Simulation summary

near-interface N_O with added H in a-SiO2/a-InGaZnO4 (model 2), 1.8 Å into the amorphous SiO2 from interface 1
functional: TASK
remark: one site in one model; one charge is only metastable; the passivant doesn't stay bonded at the defect; includes a wider rearrangement of the stack; an unsure charge correction; the same calculation in HSE06 missed its lab check
transition level above valence band of amorphous InGaZnO4 (+4/0): -0.18 eV